Calculated properties

With LAK on r2SCAN geometries, we obtain for a Zn atom (bonded to 5 O; 3.81 Å from the defect) at an O vacancy holding one H (charge +1; as H on metal; the missing O was bonded to 2 In and 2 Ga; nearest metals Ga at 1.8 Å, In at 2.1 Å, Ga at 2.3 Å, In at 2.5 Å and In at 3.6 Å) in amorphous InGaZnO$_4$ cooled from the melt at 270 K/ps (remark: such values missed their lab check; a learned potential made the glass) a ⁶⁷Zn C_Q of -10.3 MHz.